When clean monoclinic HfO2(-111) substrate after SiI4 adsorption (molecular adsorption, coverage 0.76 nm⁻²) is calculated with r2SCAN+rVV10 (remark: at best metastable, as a reacted form is lower in r2SCAN+rVV10), the shortest bond from adsorbate I to surface Hf is 3.34 Å and the largest change in I-Si bond length on adsorption is 0.025 Å.